Simulation summary

r2SCAN+U predicts that monoclinic ScGaTiO5 [P2_1/c] has a crystallographic density Dx of 4.58 g/cm3.

r2SCAN predicts that Mg2Al2O5 [Amm2] has a net spin moment of 0.0 μ_B/atom.

HSE06 gives NiFeHTeO6 [P21] a HSE06-calculated average altermagnetic (AM) splitting of opposite-spin bands of 0.062 eV.

r2SCAN+rVV10 gives orthorhombic InSiPS2 [P222] a net spin moment of 0.0 μ_B/atom.

G0W0@r2SCAN, before the exciton gives orthorhombic GaSe [Pbca] a computed QP gap Eg (G₀W₀, no e–h interaction) of 2.32 eV.

r2SCAN+rVV10 gives MgNi4S5 [C2221] a max. atomic moment of 1.29 μB and a μ0M of 0.00 T.

r2SCAN+rVV10 predicts that monoclinic RhSbTeO6 [Cc] has a crystallographic density Dx of 6.99 g/cm3, a formation energy ΔEcp relative to the most competing phases of 63 meV per atom and a crystal binding energy relative to isolated atoms of 4.36 eV per atom.

r2SCAN gives cubic LiV3O4 [I4_132] a computed band gap of 0.0 eV.

r2SCAN+rVV10 gives tetragonal CrTeI [I4_1md] a formation energy of -0.5 eV per atom.

r2SCAN predicts that a (001)-oriented surface of orthorhombic Ti2Fe3Al [Cmcm] has a surface energy σ of 2.3 J/m^2.

r2SCAN gives a (101)-oriented surface of tetragonal Co3Ga [P4/mmm] a surface energy σ of 2.3 J/m^2.

r2SCAN gives trigonal Ni2BeSi2 [P3m1] a crystallographic density Dx of 5.35 g/cm3, a crystal binding energy relative to isolated atoms of 4.91 eV per atom and an electronic density of states at the Fermi level N(EF) of 0.223 per eV per atom.

r2SCAN gives a (11-20)-oriented surface of hexagonal Sc3Co3GaGe2 [P-62m] a surface energy σ of 1.9 J/m^2.

r2SCAN predicts that orthorhombic TiOs3O8 [Immm] (remark: the magnetic order is undecided) has a net spin moment of 0.0 μ_B/atom.

r2SCAN predicts that orthorhombic Pt4Si [Pmma] has a crystallographic density Dx of 17.44 g/cm3, a formation energy ΔEcp relative to the most competing phases of 1 meV per atom, a crystal binding energy relative to isolated atoms of 5.96 eV per atom and an electronic density of states at the Fermi level N(EF) of 0.61 per eV per atom.

r2SCAN predicts that rhombohedral Ba2In2SnN4 [R-3m] has a net spin moment of 0.0 μ_B/atom.

r2SCAN gives a (110)-oriented surface of tetragonal Mn4Cu [I4/mmm] a surface energy σ of 1.6 J/m^2.

r2SCAN+U gives Lu2CuFeO5 [Pmn21] a crystallographic density Dx of 7.69 g/cm3 and a formation energy ΔEcp relative to the most competing phases of 21 meV per atom.

r2SCAN predicts that hexagonal Mn3Ga has an energy gain of noncollinear order over the lowest collinear state of 76.8 meV per magnetic atom, a stabilisation energy of non-collinear magnetic order at fixed crystal structure of 88.5 meV per magnetic atom, an energy gain of noncoplanar order over the lowest coplanar or collinear state of 0.0 meV per magnetic atom, an energy gain of the lowest magnetic state found (collinear or noncollinear) over the trial's own order of 76.8 meV per magnetic atom, an angle between the nearest non-collinear spins of 120 degrees and a net magnetization per magnetic atom after relaxation of the spin directions of 0.00 μB.

r2SCAN+rVV10 predicts that rhombohedral ZrSnN2 [R3m] has a formation energy of -0.8 eV per atom.

r2SCAN predicts that a (211)-oriented surface of tetragonal Mo2Si [I4/mcm] has a work function Φ of 4.5 eV.

r2SCAN+rVV10 predicts that trigonal MgPdBi2 [P3m1] has a formation energy of -0.3 eV per atom.

r2SCAN+rVV10 predicts that ilmenite KSbO3 has a formation energy of -1.8 eV per atom.

r2SCAN predicts that hexagonal Ta9N8 [P-6m2] has a formation energy of -1.1 eV per atom.